Relaxed structures from a DFT study of these cases:
- an O vacancy with added H near the interface of amorphous HfO2 on amorphous SiO2
- an O vacancy near the interface of amorphous HfO2 on amorphous SiO2

They can include metastable forms and reference structures, such as a clean host or a free molecule. Learned potentials proposed many of the starting structures, and made any amorphous part.

A periodic cell (HHf40O149Si35, charge +1), relaxed in r2SCAN:
225
Lattice="11 0 0 0 11 0 0 0 24.3671" pbc="T T T"
O 7.024 3.679 0.093
Hf 8.018 7.348 0.149
Si 7.973 2.353 0.174
Hf 3.306 10.795 0.178
O 1.199 3.266 0.564
O 0.782 8.764 0.561
O 7.001 1.241 0.913
Hf 4.304 7.635 0.874
O 9.299 2.779 1.049
Hf 10.582 4.615 1.133
O 1.644 0.292 1.239
O 6.226 8.022 1.196
O 9.009 8.702 1.396
Hf 10.823 10.438 1.417
O 8.709 5.823 1.476
Hf 7.252 10.082 1.471
O 3.985 0.907 1.83
O 3.427 9.294 1.843
O 8.985 0.134 2.001
Hf 2.229 2.112 2.066
O 0.65 5.855 2.266
O 4.147 3.387 2.511
O 3.449 6.718 2.456
Hf 5.644 1.96 2.681
O 0.144 1.357 2.887
O 5.821 10.797 2.914
O 7.368 3.014 2.959
O 0.193 9.13 2.999
Hf 9.226 1.88 3.102
O 9.813 4.115 3.207
Hf 7.901 4.968 3.208
Hf 1.624 7.627 3.204
O 7.521 9.132 3.3
O 1.494 3.439 3.411
Hf 9.321 8.284 3.402
Hf 3.722 10.455 3.475
O 5.984 5.506 3.629
Hf 4.014 5.102 3.664
O 2.539 1.005 3.899
Hf 0.385 4.976 4.321
O 8.347 6.664 4.327
O 8.163 0.602 4.368
O 10.916 7.093 4.387
O 2.754 8.756 4.443
O 5.353 1.695 4.615
O 2.192 5.973 4.571
Hf 6.664 10.106 4.844
Hf 1.124 1.965 4.994
O 10.005 2.321 5.16
O 4.673 10.179 5.205
O 3.882 3.887 5.309
O 9.277 9.096 5.302
O 7.654 4.42 5.44
O 6.152 8.173 5.449
O 4.483 6.289 5.563
O 0.289 0.152 5.681
Hf 6.551 6.223 5.699
O 1.277 3.872 5.823
O 10.188 5.293 6.023
Hf 9.203 0.328 6.07
Hf 4.124 8.366 6.114
Hf 9.84 7.301 6.199
Hf 4.462 2.207 6.327
O 2.437 1.638 6.604
Hf 9.096 3.612 6.572
Hf 2.757 5.151 6.576
O 7.299 10.643 6.695
O 8.07 6.795 7.061
O 0.466 8.028 7.126
O 8.391 1.825 7.154
Hf 0.826 10.071 7.232
O 2.778 9.707 7.343
O 3.154 7.022 7.435
O 4.894 0.562 7.526
O 5.934 2.889 7.578
O 9.805 10.305 7.764
O 3.437 3.689 7.929
O 5.088 8.741 7.884
O 0.014 3.046 8.017
O 1.266 5.503 8.048
O 5.848 5.773 8.055
Hf 6.778 0.977 8.217
Hf 1.84 2.248 8.486
O 8.813 4.242 8.49
O 0.896 0.464 8.683
Hf 1.688 7.413 8.786
Hf 7.814 6.037 8.942
Hf 4.024 10.334 8.926
Hf 5.134 4.008 9.219
Hf 10.834 4.626 9.246
O 9.798 6.487 9.31
Hf 4.923 7.368 9.326
O 3.334 1.27 9.495
O 8.447 1.116 9.648
O 0.447 8.945 9.578
O 6.102 10.442 9.585
O 3.207 8.478 9.666
Hf 10.104 10.806 9.729
O 6.952 7.591 9.821
O 3.816 5.78 9.905
O 5.982 2.201 10.036
O 6.888 4.631 10.185
O 1.416 3.543 10.282
O 1.107 6.294 10.526
Hf 7.996 2.915 10.563
O 9.08 9.264 10.653
O 9.865 3.689 10.908
Hf 10.461 7.698 10.922
O 4.013 3.638 11.006
Hf 7.072 9.361 10.968
O 10.864 0.897 11.146
O 5.142 8.32 11.311
O 3.886 10.574 11.26
Hf 4.208 1.662 11.366
Hf 2.619 5.067 11.421
Hf 0.307 2.605 11.897
O 9.073 6.657 11.991
Si 4.197 9.309 12.203
O 7.361 10.881 12.166
O 2.409 1.873 12.368
O 7.854 2.441 12.433
O 0.396 8.055 12.606
O 5.433 1.557 12.894
Si 6.999 1.189 13.028
O 1.08 4.36 12.968
O 3.548 5.964 12.968
O 7.293 8.208 13.009
O 3.001 8.711 13.116
Si 8.478 7.114 13.39
O 5.253 9.763 13.395
O 0.358 1.919 13.794
Si 1.888 1.448 13.875
Si 0.134 7.704 14.149
Si 6.2 8.709 14.132
O 2.055 10.887 14.126
O 9.674 4.194 14.249
O 7.755 5.941 14.239
Si 4.328 6.084 14.349
Si 0.275 4.614 14.394
O 9.523 7.894 14.368
Si 2.431 9.389 14.492
O 7.411 0.922 14.574
O 5.102 4.686 14.621
O 0.456 6.198 14.6
O 5.378 7.369 14.584
O 2.812 2.217 14.942
O 1.111 8.642 15.039
Si 8.454 4.794 15.148
O 7.017 9.382 15.356
O 3.395 6.29 15.71
O 3.583 9.383 15.656
O 7.252 3.872 15.78
O 0.725 3.954 15.803
Si 7.58 10.895 15.78
Si 5.641 3.978 15.977
O 4.949 2.567 16.326
O 9.101 10.954 16.338
Si 3.403 2.092 16.433
O 9.204 5.459 16.415
H 5.533 7.661 16.404
O 0.254 1.51 16.856
O 6.623 0.318 17.006
O 3.252 0.604 17.015
Si 0.85 3.022 17.113
Si 3.684 10.059 17.142
O 5.083 4.929 17.228
Si 4.04 6.155 17.174
O 5.202 7.452 17.313
O 2.457 2.993 17.403
Si 9.947 0.751 17.476
Si 8.921 5.811 17.949
O 7.576 6.7 18.003
O 2.651 9.199 18.051
Si 5.793 10.451 18.082
O 9.063 1.929 18.191
O 0.076 3.575 18.44
O 3.093 6.553 18.391
O 10.142 6.677 18.508
O 6.699 9.134 18.486
Si 6.415 7.578 18.581
O 10.354 10.702 18.644
O 8.638 4.477 18.802
Si 9.603 3.204 19.049
Si 2.616 7.979 19.102
O 5.717 0.315 19.44
O 1.166 7.778 19.685
Si 10.639 7.334 19.892
O 5.811 7.044 19.954
Si 9.773 10.282 20.105
O 9.786 8.668 20.227
O 3.653 8.387 20.278
O 8.243 10.773 20.251
Si 6.847 0.511 20.585
O 9.563 2.897 20.647
O 7.087 2.087 20.763
O 10.492 6.227 21.065
Si 4.722 7.5 21.114
O 10.696 10.967 21.238
Si 8.247 2.838 21.606
O 3.936 6.211 21.656
O 6.238 10.9 21.94
O 7.708 4.309 21.989
O 5.477 8.399 22.231
O 0.906 1.898 22.596
O 0.999 7.537 22.616
Si 0.327 0.367 22.666
O 5.141 4.188 22.736
Si 10.644 6.59 22.651
O 2.529 4.123 22.75
Si 3.823 5.123 22.88
O 1.638 10.312 22.913
O 8.463 2.026 23.008
Si 6.134 9.698 22.984
O 9.375 7.43 23.118
Si 6.635 4.612 23.18
Si 1.927 2.804 23.49
Si 1.55 8.722 23.535
O 6.73 6.146 23.581
O 10.763 5.333 23.673
O 3.158 8.665 23.796
O 7.509 9.35 23.759
O 10.386 0.078 23.914
O 3.086 1.796 24.014
O 3.849 5.964 24.246
O 5.248 10.232 24.247

A periodic cell (HHf40O149Si35, charge +1), relaxed in r2SCAN:
225
Lattice="11 0 0 0 11 0 0 0 24.3671" pbc="T T T"
O 7.04 3.688 0.107
Hf 8.021 7.353 0.14
Si 7.978 2.354 0.178
Hf 3.305 10.793 0.18
O 0.762 8.768 0.546
O 1.204 3.265 0.567
O 7.002 1.243 0.912
Hf 4.306 7.635 0.867
O 9.308 2.776 1.048
Hf 10.589 4.618 1.13
O 1.643 0.289 1.237
O 6.227 8.029 1.194
O 9.008 8.707 1.388
Hf 10.82 10.437 1.415
O 8.718 5.829 1.473
Hf 7.248 10.081 1.465
O 3.986 0.904 1.833
O 3.423 9.288 1.85
O 8.984 0.135 2
Hf 2.231 2.107 2.067
O 0.658 5.854 2.265
O 4.153 3.385 2.509
O 3.457 6.716 2.454
Hf 5.648 1.958 2.679
O 0.149 1.354 2.887
O 5.826 10.795 2.913
O 7.374 3.01 2.959
O 0.197 9.123 2.992
Hf 9.231 1.878 3.102
O 9.819 4.114 3.204
Hf 7.907 4.966 3.199
Hf 1.635 7.626 3.205
O 7.526 9.13 3.295
O 1.5 3.435 3.412
Hf 9.325 8.278 3.394
Hf 3.728 10.452 3.478
O 5.992 5.503 3.625
Hf 4.023 5.1 3.661
O 2.543 1 3.9
Hf 0.392 4.974 4.319
O 8.354 6.659 4.322
O 8.17 0.599 4.369
O 10.924 7.091 4.385
O 2.758 8.754 4.449
O 5.359 1.691 4.614
O 2.2 5.97 4.57
Hf 6.673 10.101 4.84
Hf 1.131 1.962 4.995
O 10.013 2.319 5.158
O 4.683 10.175 5.205
O 3.892 3.883 5.308
O 9.283 9.091 5.295
O 7.661 4.415 5.438
O 6.162 8.169 5.447
O 4.493 6.285 5.559
O 0.298 0.149 5.683
Hf 6.561 6.218 5.695
O 1.286 3.869 5.822
O 10.195 5.29 6.022
Hf 9.213 0.322 6.069
Hf 4.135 8.362 6.113
Hf 9.851 7.301 6.194
Hf 4.472 2.203 6.327
O 2.447 1.632 6.603
Hf 9.102 3.607 6.567
Hf 2.766 5.147 6.572
O 7.31 10.634 6.694
O 8.082 6.791 7.057
O 0.475 8.026 7.125
O 8.401 1.819 7.151
Hf 0.837 10.068 7.233
O 2.788 9.701 7.349
O 3.162 7.018 7.428
O 4.904 0.557 7.526
O 5.944 2.883 7.579
O 9.815 10.296 7.764
O 3.446 3.683 7.927
O 5.101 8.733 7.882
O 0.026 3.041 8.012
O 1.277 5.5 8.045
O 5.858 5.771 8.051
Hf 6.79 0.964 8.214
Hf 1.851 2.24 8.484
O 8.825 4.237 8.487
O 0.901 0.461 8.685
Hf 1.702 7.412 8.783
Hf 7.827 6.036 8.937
Hf 4.041 10.327 8.928
Hf 5.143 4.006 9.213
Hf 10.845 4.623 9.238
O 9.808 6.483 9.315
Hf 4.941 7.365 9.328
O 3.342 1.259 9.496
O 8.462 1.113 9.643
O 0.462 8.939 9.582
O 6.121 10.432 9.581
O 3.223 8.471 9.668
Hf 10.114 10.799 9.73
O 6.972 7.59 9.816
O 3.831 5.774 9.9
O 5.991 2.194 10.038
O 6.897 4.628 10.178
O 1.419 3.529 10.281
O 1.117 6.285 10.517
Hf 8.005 2.915 10.552
O 9.101 9.257 10.662
O 9.874 3.684 10.902
Hf 10.481 7.686 10.929
O 4.019 3.627 10.996
Hf 7.093 9.355 10.979
O 10.874 0.882 11.157
O 5.167 8.316 11.307
O 3.918 10.573 11.26
Hf 4.237 1.658 11.358
Hf 2.627 5.062 11.409
Hf 0.309 2.602 11.884
O 9.096 6.651 11.999
O 7.376 10.903 12.142
Si 4.237 9.31 12.205
O 2.426 1.855 12.371
O 7.864 2.456 12.424
O 0.433 8.009 12.618
O 5.447 1.563 12.904
Si 7.017 1.199 13.019
O 1.061 4.339 12.971
O 3.509 5.934 12.963
O 7.34 8.235 13.009
O 3.018 8.724 13.096
Si 8.498 7.12 13.394
O 5.287 9.764 13.396
O 0.363 1.912 13.796
Si 1.883 1.425 13.856
Si 6.213 8.679 14.141
O 7.767 5.95 14.238
Si 0.161 7.666 14.16
O 2.021 10.872 14.155
O 9.66 4.177 14.272
Si 4.318 6.087 14.334
Si 0.26 4.587 14.396
O 5.381 7.33 14.422
O 9.556 7.882 14.376
Si 2.442 9.372 14.471
O 7.453 0.929 14.558
O 5.049 4.653 14.617
O 0.463 6.162 14.634
O 2.824 2.167 14.952
O 1.152 8.601 15.046
Si 8.444 4.805 15.162
O 7.051 9.384 15.337
O 3.617 9.431 15.62
O 3.41 6.354 15.685
Si 7.617 10.883 15.748
O 0.718 3.893 15.798
O 7.228 3.89 15.785
Si 5.623 4.03 15.995
O 9.142 10.961 16.32
Si 3.411 2.17 16.423
O 4.952 2.577 16.384
O 9.199 5.452 16.433
O 6.664 0.326 16.98
O 0.35 1.444 16.961
O 3.115 0.575 17.082
Si 0.832 3.03 17.139
Si 3.791 9.907 17.148
O 5.058 4.989 17.207
Si 4.078 6.295 17.16
H 2.154 0.572 17.311
O 2.447 2.972 17.432
Si 9.95 0.729 17.496
O 5.08 7.558 17.459
Si 8.848 5.835 17.951
O 7.49 6.678 17.964
O 2.667 9.194 18.049
Si 5.881 10.447 18.075
O 9.082 1.941 18.156
O 2.956 6.511 18.313
O 0.061 3.586 18.45
O 10.059 6.71 18.526
Si 6.321 7.583 18.532
O 6.74 9.139 18.503
O 10.333 10.679 18.663
O 8.608 4.481 18.801
Si 9.575 3.219 19.046
Si 2.589 7.918 19.079
O 5.724 0.34 19.407
O 1.117 7.83 19.648
Si 10.605 7.348 19.896
O 5.889 7.087 20.009
Si 9.752 10.281 20.137
O 3.635 8.318 20.251
O 9.756 8.675 20.282
O 8.234 10.809 20.266
Si 6.823 0.521 20.591
O 9.534 2.885 20.634
O 7.05 2.097 20.782
O 10.503 6.225 21.06
Si 4.739 7.48 21.102
O 10.691 10.986 21.241
Si 8.227 2.839 21.611
O 3.96 6.182 21.646
O 6.195 10.882 21.92
O 7.706 4.313 21.999
O 5.42 8.396 22.262
O 0.908 1.905 22.595
Si 10.656 6.586 22.646
O 1.008 7.537 22.607
Si 0.326 0.376 22.671
O 2.533 4.119 22.749
O 5.143 4.171 22.766
Si 3.829 5.118 22.88
O 1.634 10.317 22.907
O 8.455 2.024 23.008
Si 6.112 9.689 22.983
O 9.384 7.421 23.118
Si 6.636 4.614 23.193
Si 1.932 2.805 23.492
Si 1.544 8.727 23.529
O 6.723 6.149 23.59
O 10.778 5.33 23.669
O 7.501 9.348 23.74
O 3.148 8.677 23.807
O 10.383 0.09 23.916
O 3.087 1.792 24.014
O 3.842 5.969 24.24
O 5.252 10.24 24.258

A periodic cell (HHf40O149Si35, charge +3), relaxed in HSE06:
225
Lattice="11 0 0 0 11 0 0 0 24.3671" pbc="T T T"
O 7.012 3.684 0.064
Si 7.967 2.365 0.179
Hf 8.011 7.314 0.198
Hf 3.286 10.826 0.153
O 1.248 3.213 0.536
O 0.676 8.805 0.452
O 7 1.239 0.891
Hf 4.259 7.666 0.866
O 9.296 2.784 1.044
O 1.597 0.329 1.125
Hf 10.595 4.607 1.136
O 6.186 8.019 1.215
O 8.731 5.765 1.449
O 8.958 8.676 1.449
Hf 10.802 10.436 1.379
Hf 7.251 10.071 1.518
O 3.931 0.935 1.8
O 3.366 9.295 1.84
O 8.98 0.129 2.015
Hf 2.151 2.082 2.111
O 0.653 5.84 2.287
O 3.445 6.726 2.447
O 4.155 3.402 2.542
Hf 5.623 1.974 2.681
O 0.15 1.34 2.855
O 7.367 3.001 2.937
O 5.786 10.814 2.901
O 0.213 9.114 2.953
Hf 9.242 1.881 3.111
O 9.824 4.103 3.209
Hf 7.916 4.944 3.201
Hf 1.642 7.62 3.235
O 1.465 3.417 3.438
O 7.536 9.206 3.368
Hf 9.338 8.334 3.463
Hf 3.699 10.446 3.476
O 6.013 5.543 3.6
Hf 4.051 5.126 3.662
O 2.514 0.984 3.909
Hf 0.401 4.976 4.334
O 8.347 6.694 4.286
O 8.197 0.632 4.401
O 10.934 7.107 4.419
O 2.775 8.756 4.453
O 5.395 1.694 4.63
O 2.218 5.972 4.576
Hf 6.637 10.208 4.869
Hf 1.152 1.982 5.055
O 10.037 2.343 5.171
O 4.644 10.219 5.212
O 3.945 3.922 5.322
O 7.665 4.446 5.397
O 9.35 9.101 5.369
O 6.165 8.256 5.466
O 4.529 6.337 5.552
Hf 6.604 6.309 5.618
O 0.319 0.189 5.761
O 1.33 3.893 5.835
O 10.206 5.293 6.023
Hf 9.232 0.344 6.111
Hf 4.151 8.408 6.135
Hf 4.524 2.251 6.35
Hf 9.896 7.306 6.251
O 2.502 1.666 6.622
Hf 9.079 3.641 6.551
Hf 2.814 5.182 6.572
O 7.327 10.687 6.714
O 8.084 6.788 7.043
O 8.439 1.85 7.191
O 0.513 8.069 7.159
Hf 0.84 10.108 7.317
O 2.793 9.728 7.39
O 3.242 7.035 7.478
O 4.941 0.607 7.553
O 5.985 2.919 7.629
O 9.834 10.375 7.845
O 3.492 3.725 7.944
O 5.117 8.801 7.903
O 0.086 3.061 8.036
O 1.307 5.55 8.006
O 5.87 5.793 8.14
Hf 6.826 1.011 8.248
Hf 1.91 2.284 8.49
O 8.876 4.301 8.462
O 0.947 0.508 8.773
Hf 1.745 7.448 8.788
Hf 7.837 6.056 8.948
Hf 4.066 10.372 8.94
Hf 10.884 4.672 9.195
O 9.851 6.551 9.226
Hf 5.169 4.052 9.262
Hf 4.958 7.402 9.319
O 3.387 1.318 9.536
O 0.485 8.977 9.613
O 6.17 10.482 9.6
O 8.487 1.151 9.711
O 3.248 8.518 9.697
O 6.985 7.641 9.803
Hf 10.165 10.872 9.808
O 3.865 5.816 9.945
O 6.015 2.237 10.106
O 6.954 4.638 10.206
O 1.469 3.58 10.28
O 1.132 6.293 10.466
Hf 8.024 2.925 10.634
O 9.135 9.323 10.711
O 9.909 3.725 10.897
Hf 10.458 7.692 10.869
Hf 7.111 9.38 10.954
O 4.027 3.683 11.074
O 10.872 0.939 11.301
O 5.184 8.361 11.322
O 4 10.632 11.271
Hf 4.269 1.709 11.397
Hf 2.662 5.146 11.449
Hf 0.383 2.705 11.828
O 8.961 6.648 11.804
Si 4.212 9.335 12.185
O 7.304 10.797 12.317
O 2.454 1.827 12.447
O 7.891 2.379 12.483
O 0.404 7.722 12.595
O 1.178 4.398 12.927
O 2.848 8.844 12.919
O 5.45 1.572 12.971
O 3.619 6.074 13.003
O 7.243 8.113 13.019
Si 7.001 1.169 13.097
Si 8.406 6.961 13.252
O 5.152 9.657 13.512
Si 1.839 1.411 13.89
O 0.489 2.307 13.924
O 1.444 10.851 13.948
O 7.747 5.705 14.028
Si 0.072 7.373 14.122
Si 6.231 8.682 14.16
Si 2.039 9.394 14.193
O 9.47 7.63 14.278
O 9.718 4.012 14.375
Si 0.365 4.299 14.422
Si 4.353 6.101 14.4
O 7.406 0.959 14.673
O 5.08 4.678 14.664
O 0.438 5.932 14.684
O 5.436 7.361 14.767
O 0.963 8.47 14.935
O 2.89 1.681 15.089
Si 8.478 4.742 15.107
O 7.093 9.402 15.335
O 3.16 9.584 15.432
O 3.383 6.302 15.736
O 7.268 3.891 15.831
Si 7.733 10.858 15.757
O 0.912 3.84 15.915
Si 5.667 3.975 15.994
O 9.297 10.927 16.217
O 5.072 2.505 16.297
O 9.14 5.579 16.325
H 5.469 7.551 16.378
Si 3.606 1.907 16.497
O 0.491 1.338 16.91
Si 3.11 10.043 16.906
O 6.984 0.189 17.183
Si 1.043 2.881 17.183
Si 3.997 6.109 17.198
O 3.74 0.425 17.252
O 5.018 4.871 17.251
O 5.143 7.438 17.335
Si 10.1 0.671 17.415
O 2.644 2.758 17.471
Si 8.876 5.759 17.881
O 7.406 6.406 18.044
O 2.624 9.087 18.014
O 9.251 1.837 18.169
O 3.022 6.484 18.406
O 0.276 3.406 18.518
O 9.961 6.749 18.511
O 6.876 8.92 18.48
Si 6.354 7.421 18.578
Si 6.898 10.495 18.587
O 10.384 10.56 18.58
O 8.807 4.364 18.656
Si 9.754 3.133 19.037
Si 2.53 7.871 19.134
O 5.779 0.197 19.51
O 1.038 7.786 19.604
O 8.088 10.78 19.841
Si 10.523 7.321 19.9
O 5.705 7.04 19.961
Si 9.758 10.26 20.036
O 3.541 8.361 20.277
O 9.692 8.682 20.273
O 9.584 2.915 20.634
Si 6.771 0.622 20.726
O 7.131 2.143 20.762
O 10.422 6.22 21.061
Si 4.641 7.51 21.13
O 10.397 0.094 21.22
Si 8.297 2.922 21.626
O 3.873 6.224 21.665
O 7.702 4.365 21.975
O 6.424 10.909 22.061
O 5.436 8.469 22.16
Si 0.209 0.388 22.637
O 0.829 1.899 22.557
O 0.971 7.509 22.568
O 2.519 4.1 22.731
O 5.128 4.22 22.713
Si 10.624 6.564 22.663
O 1.462 10.276 22.723
Si 3.788 5.122 22.887
O 8.471 2.077 22.996
Si 6.138 9.651 23.04
O 9.354 7.385 23.147
Si 6.615 4.641 23.178
Si 1.923 2.754 23.434
Si 1.472 8.752 23.451
O 6.695 6.17 23.583
O 10.777 5.3 23.66
O 3.103 1.698 23.772
O 3.078 8.735 23.759
O 7.503 9.29 23.788
O 10.294 0.103 23.893
O 3.813 5.991 24.229
O 5.22 10.199 24.243

A periodic cell (HHf40O149Si35, charge +2, net moment 1 μB), relaxed in HSE06:
225
Lattice="11 0 0 0 11 0 0 0 24.3671" pbc="T T T"
O 7.06 3.667 0.095
Si 8.006 2.344 0.184
Hf 8.018 7.301 0.198
Hf 3.303 10.809 0.161
O 1.254 3.199 0.54
O 0.695 8.796 0.456
O 7.037 1.218 0.889
Hf 4.266 7.647 0.863
O 1.613 0.316 1.142
O 9.329 2.759 1.058
Hf 10.6 4.598 1.129
O 6.189 8.007 1.212
O 8.973 8.66 1.446
Hf 10.82 10.422 1.382
O 8.741 5.759 1.465
Hf 7.266 10.06 1.517
O 3.948 0.924 1.806
O 3.389 9.287 1.841
O 9.001 0.106 2.03
Hf 2.168 2.076 2.116
O 0.661 5.827 2.279
O 4.163 3.392 2.541
O 3.454 6.716 2.455
Hf 5.636 1.963 2.69
O 0.166 1.334 2.877
O 7.382 2.986 2.949
O 5.804 10.805 2.906
O 0.222 9.098 2.955
Hf 9.251 1.865 3.12
O 9.833 4.089 3.213
Hf 7.926 4.933 3.223
Hf 1.648 7.606 3.237
O 1.482 3.411 3.441
O 7.536 9.172 3.358
Hf 9.344 8.314 3.457
Hf 3.716 10.438 3.477
O 6.017 5.516 3.621
Hf 4.05 5.112 3.672
O 2.528 0.973 3.915
Hf 0.402 4.964 4.332
O 8.356 6.678 4.304
O 8.193 0.611 4.397
O 10.935 7.092 4.41
O 2.779 8.748 4.45
O 5.374 1.692 4.626
O 2.216 5.962 4.577
Hf 6.653 10.166 4.873
Hf 1.149 1.963 5.052
O 10.034 2.324 5.178
O 4.662 10.195 5.208
O 3.925 3.906 5.323
O 7.682 4.43 5.415
O 9.341 9.089 5.356
O 6.168 8.221 5.474
O 4.523 6.315 5.558
Hf 6.595 6.274 5.649
O 0.314 0.168 5.748
O 1.313 3.879 5.836
O 10.209 5.285 6.024
Hf 9.227 0.335 6.11
Hf 4.146 8.389 6.138
Hf 9.885 7.29 6.242
Hf 4.5 2.232 6.351
O 2.48 1.66 6.631
Hf 9.101 3.625 6.579
Hf 2.795 5.164 6.583
O 7.323 10.671 6.714
O 8.086 6.776 7.053
O 0.506 8.039 7.149
O 8.423 1.84 7.182
Hf 0.838 10.08 7.303
O 2.793 9.721 7.366
O 4.93 0.589 7.544
O 3.213 7.024 7.464
O 5.968 2.909 7.606
O 9.827 10.35 7.821
O 3.477 3.708 7.943
O 5.107 8.783 7.902
O 0.059 3.058 8.043
O 1.301 5.519 8.03
O 5.866 5.788 8.12
Hf 6.807 1.007 8.25
Hf 1.883 2.272 8.512
O 8.852 4.274 8.49
O 0.937 0.488 8.742
Hf 1.729 7.419 8.8
Hf 4.049 10.358 8.939
Hf 7.828 6.051 8.958
Hf 5.163 4.034 9.249
Hf 10.871 4.653 9.241
O 9.838 6.524 9.241
Hf 4.946 7.392 9.325
O 3.379 1.304 9.519
O 0.472 8.958 9.587
O 6.137 10.48 9.609
O 8.475 1.147 9.69
O 3.231 8.505 9.679
O 6.976 7.637 9.8
Hf 10.141 10.863 9.783
O 3.837 5.813 9.941
O 6.017 2.232 10.068
O 6.931 4.644 10.208
O 1.45 3.571 10.305
O 1.114 6.283 10.491
Hf 8.024 2.933 10.612
O 9.111 9.316 10.681
O 9.896 3.725 10.92
Hf 10.437 7.7 10.869
O 4.037 3.669 11.033
Hf 7.09 9.379 10.971
O 10.881 0.944 11.222
O 5.168 8.357 11.296
O 3.926 10.608 11.267
Hf 4.239 1.692 11.393
Hf 2.652 5.109 11.445
O 8.946 6.677 11.831
Hf 0.35 2.67 11.909
Si 4.188 9.313 12.181
O 7.349 10.832 12.275
O 2.457 1.919 12.423
O 7.894 2.406 12.467
O 0.365 7.816 12.58
O 5.46 1.571 12.922
O 1.116 4.408 12.987
O 3.589 5.997 13.01
O 7.21 8.15 13.014
O 2.921 8.7 12.976
Si 7.012 1.184 13.072
Si 8.386 7.022 13.273
O 5.174 9.717 13.448
O 1.71 10.808 13.816
Si 1.874 1.391 13.868
O 0.427 2.082 13.859
O 7.74 5.773 14.066
Si 0.041 7.546 14.12
Si 6.182 8.712 14.16
O 9.433 7.747 14.278
Si 2.203 9.368 14.276
O 9.725 4.099 14.36
Si 0.331 4.519 14.448
Si 4.33 6.097 14.407
O 7.396 0.971 14.647
O 5.104 4.699 14.668
O 0.416 6.108 14.704
O 5.38 7.388 14.716
O 0.947 8.598 14.929
O 2.886 1.781 15.053
Si 8.46 4.777 15.12
O 7.051 9.424 15.333
O 3.26 9.48 15.513
O 0.902 3.909 15.849
O 7.267 3.901 15.826
O 3.372 6.276 15.752
Si 7.691 10.881 15.754
Si 5.657 3.979 16.005
O 9.249 10.938 16.226
O 5.056 2.521 16.296
O 9.141 5.591 16.341
H 5.41 7.644 16.405
Si 3.593 1.878 16.496
O 0.392 1.45 16.825
Si 2.738 10.163 16.906
Si 1.021 2.94 17.123
O 6.942 0.249 17.166
O 3.749 0.419 17.186
Si 3.994 6.111 17.219
O 5.032 4.881 17.263
O 5.141 7.429 17.344
Si 10.073 0.718 17.389
O 2.607 2.785 17.427
Si 8.877 5.788 17.897
O 7.428 6.468 18.058
O 2.879 9.069 18.076
O 9.215 1.868 18.174
O 6.846 8.965 18.45
O 0.242 3.475 18.459
O 3.052 6.465 18.456
O 9.995 6.753 18.499
Si 6.343 7.462 18.567
Si 6.835 10.537 18.557
O 10.392 10.627 18.568
O 8.774 4.397 18.679
Si 9.741 3.166 19.016
Si 2.587 7.909 19.134
O 5.762 0.238 19.527
O 1.067 7.827 19.568
O 8.075 10.791 19.813
Si 10.566 7.353 19.873
O 5.719 7.083 19.965
Si 9.752 10.286 20.003
O 9.709 8.705 20.236
O 3.498 8.31 20.405
O 9.599 2.939 20.623
Si 6.791 0.614 20.722
O 7.149 2.136 20.793
O 10.445 6.252 21.042
O 10.374 0.096 21.223
Si 4.658 7.484 21.157
Si 8.324 2.922 21.627
O 3.968 6.149 21.684
O 7.712 4.356 21.997
O 6.46 10.876 22.05
O 5.456 8.428 22.211
Si 0.203 0.372 22.629
O 0.832 1.881 22.562
Si 10.632 6.556 22.648
O 0.988 7.488 22.585
O 2.534 4.076 22.74
O 1.455 10.26 22.717
O 5.144 4.15 22.792
Si 3.816 5.079 22.911
O 8.518 2.08 23.001
Si 6.156 9.637 23.044
O 9.358 7.37 23.145
Si 6.634 4.61 23.209
Si 1.927 2.734 23.438
Si 1.483 8.742 23.449
O 10.771 5.287 23.649
O 6.698 6.139 23.614
O 3.106 1.679 23.784
O 3.089 8.73 23.765
O 7.518 9.281 23.805
O 10.303 0.09 23.901
O 3.811 5.966 24.245
O 5.24 10.21 24.24
